DFT results

Q: What does r²SCAN+rVV10 give for Fm-3m Ag(110) on I-42d CuInSe2(110)?
A: The shortest distance across is 2.61 Å and the interface dipole is -0.636 eV.

Q: What does r²SCAN+rVV10 give for cubic LaNi₂(111) with a trigonal dititanium oxide (0001) overlayer?
A: The shortest distance across is 2.59 Å and the contact potential is 1.28 eV.

Task: estimate the r²SCAN+rVV10 result for hexagonal molybdenum disulfide (0001) with a tetragonal molybdenum dioxide (100) overlayer.
Answer: shortest distance across 3.13 Å and interface dipole 0.650 eV

Q: What does r²SCAN+rVV10 give for t-ZrO₂(101) with a hexagonal ruthenium(0001) overlayer?
A: The shortest distance across is 2.09 Å and the interface dipole is 0.602 eV.